First-principles data

According to DFT (LDA), a F<sub>i</sub>[0] center in spinel zinc indate (28-atom host supercell, chemical potentials taken from the elemental phases) (remark: doubtful: it includes the strain energy of another functional's geometry) has a formation energy E<sub>f</sub> of -0.09 eV.